DFT results

compound	functional	remark	energy relative to the free gas (at the transition state for passing through) [eV]	barrier to pass through the sheet from its physisorption well [eV]
single CH4 molecule on a suspended graphene membrane with a nanopore left by one missing six-membered ring and 6 oxygen atoms replacing the rim carbons	rev-vdW-DF2 on r2SCAN+rVV10 geometries	r2SCAN+rVV10 missed its lab check on the few such cases measured; partly strain, at r2SCAN+rVV10's lattice constant	0.83	0.98